Simulation summary

formula, space group, case, functional, "dNN(B) at the dislocation core, q = 0 [Å]", Löwdin charge on B at the dislocation core in charge state 0 [e], "local magnetic moment of B at the dislocation core, charge state 0 (Hirshfeld partitioning) [μB]", "core-centre distance of the minimum-energy site, charge 0 [Å]", excess Voronoi cell volume in the defect-free core at its preferred segregation site (charge state 0) [%]
SiC, F-43m, "B on C's site at the C core of the 90° Shockley partial, Burgers vector 1/6⟨112⟩, line along ⟨110⟩, glide plane (111), core structure: glide set, with the double-period reconstruction, one defect per 12.3 Å of line", DFT (r2SCAN), 1.63, -0.53, 0.24, 0.7, -4.4